First-principles data

crystal	case	theory	remark	minimum segregation energy over all sites, relative to a substitutional site in bulk CuAl2 (negative if bound) [eV]
Ru substituting for Cu at the (112)[1-10] symmetric tilt grain boundary in θ-CuAl2	one solute atom per 0.83 nm²	DFT (PBEsol)	not checked against measurements	-0.84